Computed values

Crystal & Symmetry & Method & Computed band-gap energy [eV] \\
\hline
Rh$_{2}$ZnCoBi$_{8}$ & I4/mmm & HSE03 & 0.00 \\